formula; space group; system; functional; remark; result
Rh2Ni3; #71; -; HSE06 hybrid DFT; doubtful: the cell isn't fully relaxed; "mean density of states in a window of roughly ±0.2 eV centred on E_F 0.430 states/eV per atom; spin polarisation near the Fermi level -50.94 %; maximum atom-resolved spin moment 1.111 Bohr magnetons"
In4Sb3Bi; P-43m; +3% biaxial strain in the (001) plane; LDA+SOC; -; "energy difference ΔE with respect to the unstrained lattice 10.12 meV atom⁻¹; ⟨σ_∥⟩ (tension positive) 1.522 GPa"
β-SeO2; -; -1.6% biaxial strain in the (001) plane; optB88-vdW; -; "energy difference ΔE with respect to the unstrained lattice 2.029 meV atom⁻¹; ⟨σ_∥⟩ (tension positive) -1.293 GPa"
In4SeS3; #6; -; HSE06+D3(BJ); -; theoretical energy band gap 1.49 eV